{"compound": "a-Ga-Zn-O (cation ratio Ga:Zn = 1:5)", "system": "O atom (bonded to 1 Ga and 2 Zn; 3.00 Å from the defect) at interstitial H (charge -1; as H on metal; nearest metals Zn at 1.6 Å, Zn at 1.7 Å, Zn at 2.7 Å, Zn at 2.9 Å and Zn at 3.0 Å)", "method": "r2SCAN", "remark": "not checked against measurements; a learned potential made the glass; usually not the lowest form at this charge; includes a lasting rearrangement of the glass; without the cell's charged background, about 0.2 eV higher per unit of positive charge; with the core hole its sign may differ", "initial-state ΔBE(O 1s) vs. the O mean in the defect-free film [eV]": 0.19, "initial-state chemical shift of the O 1s XPS binding energy from the same atom's defect-free value [eV]": 0.07}
{"compound": "amorphous Ga-Zn oxide (Ga:Zn = 2:1)", "system": "O atom (bonded to 3 Ga; 2.92 Å from the defect) at interstitial H (charge -1; as a hydroxyl; nearest metals Ga at 2.5 Å, Ga at 2.7 Å, Ga at 3.1 Å, Ga at 3.3 Å and Ga at 3.3 Å)", "method": "r2SCAN", "remark": "not checked against measurements; a learned potential made the glass; metals trap two of the electrons; includes a lasting rearrangement of the glass; without the cell's charged background, about 0.2 eV higher per unit of positive charge; with the core hole its sign may differ", "initial-state ΔBE(O 1s) vs. the O mean in the defect-free film [eV]": -0.25, "initial-state chemical shift of the O 1s XPS binding energy from the same atom's defect-free value [eV]": -0.23}